formula, symmetry, system, functional, result
Au3In2, P-3m1, (10-13) surface, r2SCAN+rVV10, surface energy 0.98 J/m2
CN on the C face of 3C-SiC(111) at −0.5% strain, -, -, LDA, grafting energy 0.703 eV per site; ionisation potential 11.5 eV; electron affinity 10.2 eV
Mg2SCl2, R-3m, -, optB86b-vdW, net magnetic moment 0.00 μB/atom
Ca2PdF6, Cmce, -, r2SCAN+rVV10, net magnetic moment 0.00 μB/atom